## HfO2 (space group Pca21), Mg on Hf's site next to Ta on Hf's site
DFT (r2SCAN) results
remark: some electrons of Mg_Hf–Ta_Hf(-5) may be the host's own; Mg_Hf–Ta_Hf(-5) may not be converged; some electrons of Ta_Hf(-3) may be the host's own
pairing energy for Mg_Hf′′ + Ta_Hf′′′ ⇌ (Mg_Hf-Ta_Hf)′′′′′ (positive = bound): -0.62 eV